{"compound": "tellurantimony (Sb2Te3)", "method": "revPBE", "remark": "it relaxed far from the starting structure", "top Γ-point phonon frequency ν_max with the long-range dipole-dipole (LO-TO) correction [cm-1]": 165}
{"compound": "O4 Si1 Zr1", "space_group": "I4_1/amd", "system": "single point on the r2SCAN geometry", "expt.": "band gap 6.5 eV (body-centred tetragonal, approximate experimental value)", "method": "G0W0@PBE", "theoretical band gap [eV]": 7.09}